DFT results

## MgCdInBi (Pmmm), -2.4% uniaxial strain along [001], other dimensions held
HSE06 results
lowest q = 0 optical phonon frequency ν_opt (minus sign if imaginary): 16.54 cm-1

## SnScAl2 (P4/mmm, #123)
PET-OMat-S (machine-learned potential) results
bulk modulus K: 72 GPa

## MoTi2 (I4/mmm, #139)
r2SCAN results
formation energy from the elements: -0.05 eV/atom

## SnGdN (P4/nmm, #129), P = 1 GPa
mBEEF results
DOS within ~0.2 eV of E_F: 0.434 states/eV per atom
degree of spin polarisation around E_F: 19.49 %
maximum local spin moment: 6.807 Bohr magnetons